Computed values

triclinic tin(IV) iodate in P-1, V_O defect, Wyckoff site 2i, x = 0.27, y = 0.14, z = 0.55
functional: r²SCAN+rVV10 with HSE06 band edges
remark: further charges may be stable
transition level above valence band (+2/0): 1.76 eV
transition level below conduction band (+2/0): 2.45 eV

cubic Ti3Sn (111) in Pm-3m, top layer Ti3Sn, then Ti3Sn
functional: r²SCAN
surface energy: 1.45 J/m²